According to r2SCAN meta-GGA, Ge2 Rh3 Sc1 [P6₃/mmc] has a phonon-limited resistivity at 300 K along the best direction in r2SCAN, with any correction for spin-orbit coupling of 8.50 μΩ cm.

According to r2SCAN meta-GGA, C2 Mo2 V1 [R3̄m] has a phonon-limited resistivity at 300 K along the best direction in r2SCAN, with any correction for spin-orbit coupling of 24.31 μΩ cm.

At the r2SCAN meta-GGA level, Al2 Co1 [Fd3̄m] shows a phonon-limited resistivity at 300 K along the best direction in r2SCAN, with any correction for spin-orbit coupling of 28.22 μΩ cm.

According to r2SCAN meta-GGA, ScSe [P63/mmc] has a phonon-limited resistivity at 300 K along the best direction in r2SCAN, with any correction for spin-orbit coupling of 23.27 μΩ cm.

According to r2SCAN meta-GGA, Al1 S4 Y5 [I4/m] has a phonon-limited resistivity at 300 K along the best direction in r2SCAN, with any correction for spin-orbit coupling of 22.46 μΩ cm.

At the r2SCAN meta-GGA level, Mo1 Sc1 [P4/nmm] shows a phonon-limited resistivity at 300 K along the best direction in r2SCAN, with any correction for spin-orbit coupling of 14.94 μΩ cm.

According to r2SCAN meta-GGA, Zr2AlC MAX phase [P63/mmc] has a phonon-limited resistivity at 300 K along the best direction in r2SCAN, with any correction for spin-orbit coupling of 17.35 μΩ cm.

At the r2SCAN meta-GGA level, La8Ge5Se [I-4] shows a phonon-limited resistivity at 300 K along the best direction in r2SCAN, with any correction for spin-orbit coupling of 305.01 μΩ cm.

According to r2SCAN meta-GGA, Zn2InSe4 [I-4] has a phonon-limited resistivity at 300 K along the best direction in r2SCAN, with any correction for spin-orbit coupling of 56.87 μΩ cm.

At the r2SCAN meta-GGA level, N1 Zr3 [R3̄c] shows a phonon-limited resistivity at 300 K along the best direction in r2SCAN, with any correction for spin-orbit coupling of 48.21 μΩ cm.

According to r2SCAN meta-GGA, Ca1 Ge2 Ni2 [I4/mmm] has a phonon-limited resistivity at 300 K along the best direction in r2SCAN, with any correction for spin-orbit coupling of 16.68 μΩ cm.

According to r2SCAN meta-GGA, Mo2C [P-31m] has a phonon-limited resistivity at 300 K along the best direction in r2SCAN, with any correction for spin-orbit coupling of 48.25 μΩ cm.

According to r2SCAN meta-GGA, Ga1 Sr2 [Pnma] (spin-orbit: if heavy) has a phonon-limited resistivity at 300 K along the best direction in r2SCAN, with any correction for spin-orbit coupling of 124.99 μΩ cm, a ratio of the highest to the lowest resistivity by direction in r2SCAN, with any correction for spin-orbit coupling of 2.67, a phonon-limited resistivity at 77 K by Ziman's formula in r2SCAN, with any correction for spin-orbit coupling of 43.24 μΩ cm, a rise of the phonon-limited resistivity with temperature at 300 K in r2SCAN, with any correction for spin-orbit coupling of 0.341 % per K, a Drude lifetime of the electrons at 300 K in r2SCAN, with any correction for spin-orbit coupling of 9.8 fs and a plasma energy in r2SCAN, with any correction for spin-orbit coupling of 1.60 eV.

According to r2SCAN meta-GGA, N3 Y4 [R3̄m] has a phonon-limited resistivity at 300 K along the best direction in r2SCAN, with any correction for spin-orbit coupling of 21.46 μΩ cm.

According to r2SCAN meta-GGA, B1 Co1 N1 Pr1 [P4/nmm] has a phonon-limited resistivity at 300 K along the best direction in r2SCAN, with any correction for spin-orbit coupling of 31.27 μΩ cm.

According to r2SCAN meta-GGA, As4 Ba3 Pd4 [C2/m] has a phonon-limited resistivity at 300 K along the best direction in r2SCAN, with any correction for spin-orbit coupling of 69.46 μΩ cm.

According to r2SCAN meta-GGA, N1 Zr2 [P4₂/mnm] has a phonon-limited resistivity at 300 K along the best direction in r2SCAN, with any correction for spin-orbit coupling of 15.54 μΩ cm.

According to r2SCAN meta-GGA, N5 Y4 Zr1 [C2/m] (spin-orbit: if heavy) has a phonon-limited resistivity at 300 K along the best direction in r2SCAN, with any correction for spin-orbit coupling of 17.85 μΩ cm, a ratio of the highest to the lowest resistivity by direction in r2SCAN, with any correction for spin-orbit coupling of 1.31, a phonon-limited resistivity at 77 K by Ziman's formula in r2SCAN, with any correction for spin-orbit coupling of 1.06 μΩ cm, a rise of the phonon-limited resistivity with temperature at 300 K in r2SCAN, with any correction for spin-orbit coupling of 0.476 % per K, a Drude lifetime of the electrons at 300 K in r2SCAN, with any correction for spin-orbit coupling of 15.0 fs and a plasma energy in r2SCAN, with any correction for spin-orbit coupling of 4.04 eV.

At the r2SCAN meta-GGA level, Mo1 P1 [Pnma] shows a phonon-limited resistivity at 300 K along the best direction in r2SCAN, with any correction for spin-orbit coupling of 31.98 μΩ cm.

According to r2SCAN meta-GGA, Sc2NS [R-3m] (spin-orbit: if heavy) has a phonon-limited resistivity at 300 K along the best direction in r2SCAN, with any correction for spin-orbit coupling of 21.53 μΩ cm, a ratio of the highest to the lowest resistivity by direction in r2SCAN, with any correction for spin-orbit coupling of 1.81, a phonon-limited resistivity at 77 K by Ziman's formula in r2SCAN, with any correction for spin-orbit coupling of 1.43 μΩ cm, a rise of the phonon-limited resistivity with temperature at 300 K of 0.443 % per K, a Drude lifetime of the electrons at 300 K in r2SCAN, with any correction for spin-orbit coupling of 10.3 fs and a plasma energy in r2SCAN, with any correction for spin-orbit coupling of 4.33 eV.

At the r2SCAN meta-GGA level, Sc6As5Se [C2/m] shows a phonon-limited resistivity at 300 K along the best direction in r2SCAN, with any correction for spin-orbit coupling of 15.94 μΩ cm and a product of density and phonon-limited resistivity at 300 K of 79.0 μΩ cm g/cm³.

According to r2SCAN meta-GGA, Ge2 In1 Pd8 [Immm] has a phonon-limited resistivity at 300 K along the best direction in r2SCAN, with any correction for spin-orbit coupling of 8.51 μΩ cm.

According to r2SCAN meta-GGA, Pd5Cd2In [I4/mmm] has a phonon-limited resistivity at 300 K along the best direction in r2SCAN, with any correction for spin-orbit coupling of 5.13 μΩ cm.

At the r2SCAN meta-GGA level, Al2 Ru3 Si1 [Immm] (spin-orbit: if heavy) shows a phonon-limited resistivity at 300 K along the best direction in r2SCAN, with any correction for spin-orbit coupling of 7.60 μΩ cm, a ratio of the highest to the lowest resistivity by direction in r2SCAN, with any correction for spin-orbit coupling of 1.29, a phonon-limited resistivity at 77 K by Ziman's formula in r2SCAN, with any correction for spin-orbit coupling of 0.90 μΩ cm, a rise of the phonon-limited resistivity with temperature at 300 K in r2SCAN, with any correction for spin-orbit coupling of 0.387 % per K, a Drude lifetime of the electrons at 300 K in r2SCAN, with any correction for spin-orbit coupling of 14.4 fs and a plasma energy in r2SCAN, with any correction for spin-orbit coupling of 6.40 eV.

At the r2SCAN meta-GGA level, YMgPd [P-62m] shows a phonon-limited resistivity at 300 K along the best direction in r2SCAN, with any correction for spin-orbit coupling of 35.86 μΩ cm.

At the r2SCAN meta-GGA level, N1 P1 Ti3 [Cmcm] shows a phonon-limited resistivity at 300 K along the best direction in r2SCAN, with any correction for spin-orbit coupling of 25.74 μΩ cm.

At the r2SCAN meta-GGA level, rock-salt TbS shows a phonon-limited resistivity at 300 K along the best direction in r2SCAN, with any correction for spin-orbit coupling of 21.86 μΩ cm.

At the r2SCAN meta-GGA level, N3 Sc1 Ti2 [P3̄m1] shows a phonon-limited resistivity at 300 K along the best direction in r2SCAN, with any correction for spin-orbit coupling of 24.11 μΩ cm.

According to r2SCAN meta-GGA, hcp Zn [P63/mmc] has a phonon-limited resistivity at 300 K along the best direction in r2SCAN, with any correction for spin-orbit coupling of 5.81 μΩ cm.

At the r2SCAN meta-GGA level, Ag1 Al3 Zr12 [P4/mmm] shows a phonon-limited resistivity at 300 K along the best direction in r2SCAN, with any correction for spin-orbit coupling of 88.29 μΩ cm.

At the r2SCAN meta-GGA level, In1 N1 Sc2 [P6₃/mmc] shows a phonon-limited resistivity at 300 K along the best direction in r2SCAN, with any correction for spin-orbit coupling of 15.87 μΩ cm.

According to r2SCAN meta-GGA, Ag2 Cd1 [C2/c] (spin-orbit: if heavy) has a phonon-limited resistivity at 300 K along the best direction in r2SCAN, with any correction for spin-orbit coupling of 3.61 μΩ cm, a ratio of the highest to the lowest resistivity by direction in r2SCAN, with any correction for spin-orbit coupling of 1.28, a phonon-limited resistivity at 77 K by Ziman's formula in r2SCAN, with any correction for spin-orbit coupling of 0.88 μΩ cm, a rise of the phonon-limited resistivity with temperature at 300 K in r2SCAN, with any correction for spin-orbit coupling of 0.343 % per K, a Drude lifetime of the electrons at 300 K of 17.2 fs and a plasma energy in r2SCAN of 8.25 eV.